With r²SCAN, we obtain for Mg2TiSiN4 [Pmc21] an electron band mass of 3.18 m₀.